Simulation summary

Calculations on trigonal Sc3N2 [P-3m1] with r2SCAN yield a dω/dP of the highest-frequency phonon of 4.1 cm-1/GPa, a Grüneisen constant of the highest-frequency vibration of 0.98, a lowest mode Grüneisen constant from 50 cm-1 upwards of 0.72 and a bulk modulus B of 128 GPa. With r²SCAN + spin-orbit coupling, we obtain for conduction-band electrons in monoclinic GaAl2As3 [Cc] a thermoelectric power at 600 K and a carrier density of 1e+18 cm⁻³ of -582 μV/K, a thermoelectric power at 600 K and a carrier density of 1e+19 cm⁻³ of -385 μV/K, a thermoelectric power at 600 K and a carrier density of 1e+20 cm⁻³ of -201 μV/K and a thermoelectric power at 600 K and a carrier density of 1e+21 cm⁻³ of -90 μV/K. With r²SCAN + spin-orbit coupling, we obtain for conduction-band electrons in orthorhombic bismuthyl nitrate [Aem2] a largest ratio of power factor to scattering time at 300 K of 12 ×10¹⁰ W/(m K² s), a largest ratio of power factor to scattering time at 600 K of 21 ×10¹⁰ W/(m K² s) and a largest ratio of power factor to scattering time at 900 K of 31 ×10¹⁰ W/(m K² s). Calculations on hole carriers in orthorhombic BaGa2Se4 [Cccm] with HSE06 + spin-orbit coupling yield a largest ratio of power factor to scattering time at 300 K of 8.7 ×10¹⁰ W/(m K² s), a largest ratio of power factor to scattering time at 600 K of 23 ×10¹⁰ W/(m K² s) and a largest ratio of power factor to scattering time at 900 K of 34 ×10¹⁰ W/(m K² s). Calculations on Ti6Al2C [Fm-3m] with r2SCAN yield a dNN(Ti–C) of 2.10 Å and a dNN(Ti–Al) of 2.91 Å. Calculations on cubic ordered ZnTe0.25Se0.75 [P-43m] with r²SCAN+rVV10 yield an average linear coefficient of thermal expansion (CTE) at 1000 K of 8.4 ×10⁻⁶ K⁻¹ and an average linear coefficient of thermal expansion (CTE) at 1300 K of 8.4 ×10⁻⁶ K⁻¹. Calculations on hexagonal Hg3AsSe4Br [P63mc] with r²SCAN+rVV10 yield a Hg-projected ⟨ωph⟩ of 61 1/cm, an As-projected ⟨ωph⟩ of 167 1/cm, a Se-projected ⟨ωph⟩ of 148 1/cm and a Br-projected ⟨ωph⟩ of 75 1/cm. Calculations on tetragonal YPt2Ge2 [P4/nmm] with r2SCAN (remark: has imaginary modes; without LO-TO splitting) yield a highest Γ-point phonon frequency of 258 1/cm. Calculations on monoclinic SrZrSi2O7 [P21/c] with r2SCAN (remark: without LO-TO splitting) yield a highest Γ-point phonon frequency of 1105 1/cm. Calculations on hole carriers in tetragonal KInTe2 [I4/mcm] with HSE06 + spin-orbit coupling yield a largest ratio of power factor to scattering time at 300 K of 11 ×10¹⁰ W/(m K² s), a largest ratio of power factor to scattering time at 600 K of 25 ×10¹⁰ W/(m K² s) and a largest ratio of power factor to scattering time at 900 K of 37 ×10¹⁰ W/(m K² s). Calculations on hole carriers in monoclinic ordered In0.5Ga0.5AlO3 [C2/c] with r²SCAN + spin-orbit coupling yield a thermoelectric power at 300 K and a carrier density of 1e+18 cm⁻³ of 628 μV/K, a thermoelectric power at 300 K and a carrier density of 1e+19 cm⁻³ of 430 μV/K, a thermoelectric power at 300 K and a carrier density of 1e+20 cm⁻³ of 241 μV/K and a thermoelectric power at 300 K and a carrier density of 1e+21 cm⁻³ of 87 μV/K. Calculations on Fr2AgF6 [I4/mmm] with r2SCAN (remark: has imaginary modes) yield a lowest phonon frequency ω_min (imaginary shown as negative) of -167 1/cm, a frequency of the highest phonon mode of 625 1/cm and a zone-center wavenumber νLO of the highest longitudinal mode of 625 1/cm. With r²SCAN+rVV10, we obtain for γ-germanium selenide a dNN(Ge–Se) of 2.55 Å. With r²SCAN and r²SCAN+rVV10, we obtain for AgAlP2Se6 [C2] a high-frequency dielectric constant ε∞ of 7.71, a vibrational part of the static dielectric constant of 3.62, an optical index n of 2.78, an optical anisotropy Δn of 0.805, an electronic zero-frequency reflectivity R(0) of 0.221 and an electronic polarizability volume of 38.9 Å³ per formula unit. With r2SCAN, we obtain for monoclinic lithium dysprosium double tungstate [P2/c] (remark: has imaginary modes; without LO-TO splitting) a highest Γ-point phonon frequency of 922 1/cm. Calculations on hole carriers in monoclinic gallium tantalate [C2/m] with HSE06 + spin-orbit coupling yield a thermoelectric power at 300 K and a carrier density of 1e+18 cm⁻³ of 745 μV/K, a thermoelectric power at 300 K and a carrier density of 1e+19 cm⁻³ of 547 μV/K, a thermoelectric power at 300 K and a carrier density of 1e+20 cm⁻³ of 348 μV/K and a thermoelectric power at 300 K and a carrier density of 1e+21 cm⁻³ of 152 μV/K.